{"formula": "In2Ga2NSb3", "sg": "C2", "case": "C substituting for N, 1 in 4", "xc": "DFT-r2SCAN", "substitution energy E_sub [eV]": 1.65}
{"formula": "La1 Sn1 Zn1", "sg": "#194", "case": "barium dopant on a lanthanum site (site 1 of 2), 1 out of 12", "xc": "DFT-r2SCAN", "substitution energy E_sub [eV]": 0.45}
{"formula": "rhombohedral KNbO3", "sg": "R3m", "case": "Se substituting for O, 1 in 21", "xc": "MACE-MPA-0 (machine-learned potential)", "substitution energy E_sub [eV]": 4.52}
{"formula": "Fe2PtPdSi2", "sg": "P4mm", "case": "Zn substituting for Fe, 1 in 8", "xc": "DFT-PBEsol", "substitution energy E_sub [eV]": 0.65}
{"formula": "K1 Mg1 Si1 Te4 Tl1", "sg": "#23", "case": "silver dopant on a magnesium site, 1 out of 4", "xc": "PET-OMat-S (machine-learned potential)", "substitution energy E_sub [eV]": 1.73}
{"formula": "Ag1 In1 Te4 Zn2", "sg": "#121", "case": "gold dopant on a zinc site, 1 out of 8", "xc": "DFT-HSE06", "remark": "doubtful: it includes the strain energy of another functional's geometry", "substitution energy E_sub [eV]": 1.68}
{"formula": "Al1 As5 Ga6 P2", "sg": "#8", "case": "germanium dopant on a gallium site (site 6 of 6), 1 out of 12", "xc": "DFT (LDA)", "remark": "doubtful: it includes the strain energy of another functional's geometry", "substitution energy E_sub [eV]": 1.35}
{"formula": "Au1 P5 Sr8", "sg": "#82", "case": "arsenic dopant on a phosphorus site (site 2 of 2), 1 out of 10", "xc": "DFT-r2SCAN", "substitution energy E_sub [eV]": -0.18}
{"formula": "Al3 Ga4 In1 P8", "sg": "#111", "case": "antimony dopant on a phosphorus site (next to 1 Al, 2 Ga and 1 In), 1 out of 16", "xc": "DFT (LDA)", "remark": "doubtful: it includes the strain energy of another functional's geometry", "substitution energy E_sub [eV]": 1.06}
{"formula": "Ag2 Cd1 Ga2 S8 Zn3", "sg": "#1", "case": "chlorine dopant on a sulfur site (site 2 of 8), 1 out of 16", "xc": "optPBE-vdW", "remark": "doubtful: it includes the strain energy of another functional's geometry", "substitution energy E_sub [eV]": 0.96}
{"formula": "Co1 Ga1 Mn2", "sg": "#216", "case": "titanium dopant on a cobalt site, 1 out of 8", "xc": "DFT-r2SCAN", "remark": "doubtful", "substitution energy E_sub [eV]": 0.22}
{"formula": "Al4 Li3 Mg1", "sg": "#115", "case": "silver dopant on a lithium site (14-fold site), 1 out of 12", "xc": "DFT-PBEsol", "substitution energy E_sub [eV]": 0.11}
{"formula": "NaCN4H3O", "sg": "#51", "case": "boron dopant on a carbon site, 1 out of 4", "xc": "DFT (LDA)", "remark": "doubtful: it includes the strain energy of another functional's geometry", "substitution energy E_sub [eV]": 1.21}
{"formula": "Cu1 Hg2 In1 S4", "sg": "#31", "case": "nickel dopant on a copper site, 1 out of 4", "xc": "PET-OMat-S (machine-learned potential)", "substitution energy E_sub [eV]": 0.58}
{"formula": "AlB2-type VB2", "sg": "P6/mmm", "case": "Ta substituting for V, 1 in 8", "xc": "r2SCAN+SOC", "substitution energy E_sub [eV]": 0.50}
{"formula": "Cs1 F4 Fe1", "sg": "#129", "case": "rubidium dopant on a cesium site (site 2 of 2), 1 out of 4", "xc": "DFT-HSE06", "remark": "not the ground state; doubtful: it includes the strain energy of another functional's geometry", "substitution energy E_sub [eV]": 0.05}
{"formula": "A15 V3Au", "sg": "#223", "case": "arsenic dopant on a gold site, 1 out of 8", "xc": "SevenNet-0 (machine-learned potential)", "substitution energy E_sub [eV]": -1.84}
{"formula": "C5 Hf1 Ti4", "sg": "#166", "case": "zirconium dopant on a hafnium site, 1 out of 4", "xc": "PET-OMAD-S (machine-learned potential)", "substitution energy E_sub [eV]": 0.26}
{"formula": "Mg4Ag3In", "sg": "P4/mmm", "case": "Tl substituting for In, 1 in 4", "xc": "PET-OMAD-S (machine-learned potential)", "substitution energy E_sub [eV]": 0.18}
{"formula": "Ga4SnSb2Se", "sg": "I-42m", "case": "Bi substituting for Sb, 1 in 10", "xc": "DFT-HSE06", "substitution energy E_sub [eV]": 0.48}
{"formula": "Se4 Ti5", "sg": "#87", "case": "silicon dopant on a titanium site (12-fold site), 1 out of 15", "xc": "SOGGA11", "remark": "doubtful: it includes the strain energy of another functional's geometry", "substitution energy E_sub [eV]": 1.49}
{"formula": "As2 Ba2 Ge1", "sg": "#14", "case": "selenium dopant on an arsenic site (site 2 of 2), 1 out of 16", "xc": "AM05", "remark": "doubtful: it includes the strain energy of another functional's geometry", "substitution energy E_sub [eV]": -0.79}
{"formula": "TaCoNiAl", "sg": "F-43m", "case": "Zr substituting for Ta, 1 in 8", "xc": "DFT-PBEsol", "substitution energy E_sub [eV]": -0.56}
{"formula": "Mg2 Pt1 Sn1", "sg": "#123", "case": "copper dopant on a platinum site, 1 out of 8", "xc": "revTPSS", "remark": "doubtful: it includes the strain energy of another functional's geometry", "substitution energy E_sub [eV]": 1.52}
{"formula": "La3Pt3Ge", "sg": "P-1", "case": "Sb substituting for Ge, 1 in 4", "xc": "SevenNet-0 (machine-learned potential)", "substitution energy E_sub [eV]": -0.04}
{"formula": "A15 Cr3Ir", "case": "indium dopant on an iridium site, 1 out of 8", "xc": "DFT-PBEsol", "substitution energy E_sub [eV]": 1.91}
{"formula": "La2Pd4AgSb3", "sg": "C222", "case": "Bi substituting for Sb (5-fold site), 1 in 9", "xc": "PET-MAD-S 1.6 (machine-learned potential)", "substitution energy E_sub [eV]": 0.76}
{"formula": "Al1 C2 O6 Rb1", "sg": "#148", "case": "cobalt dopant on an aluminum site, 1 out of 4", "xc": "DFT-HSE06", "remark": "doubtful: it includes the strain energy of another functional's geometry", "substitution energy E_sub [eV]": 5.04}
{"formula": "Mo1 S4 Zr1", "sg": "#164", "case": "nitrogen dopant on a sulfur site (site 4 of 4), 1 out of 32", "xc": "BEEF-vdW", "substitution energy E_sub [eV]": 2.18}
{"formula": "2H-TaSe2", "sg": "P63/mmc", "case": "O substituting for Se, 1 in 16", "xc": "SevenNet-l3i5 (machine-learned potential)", "remark": "doubtful: it includes the strain energy of another functional's geometry", "substitution energy E_sub [eV]": -2.19}
{"formula": "Al4 N1 P3", "sg": "#8", "case": "germanium dopant on an aluminum site (site 3 of 4), 1 out of 16", "xc": "r2SCAN+SOC", "remark": "doubtful: it includes the strain energy of another functional's geometry", "substitution energy E_sub [eV]": 2.52}
{"formula": "fergusonite lutetium tantalate", "sg": "#15", "case": "chromium dopant on a lutetium site, 1 out of 4", "xc": "BLYP", "remark": "doubtful: it includes the strain energy of another functional's geometry", "substitution energy E_sub [eV]": 5.83}